Pm-3m Ni3Ge(110) on I4/mmm Ba2ZrO4(001) | r2SCAN+rVV10 | shortest distance across: 1.78 Å | interface dipole: 2.86 eV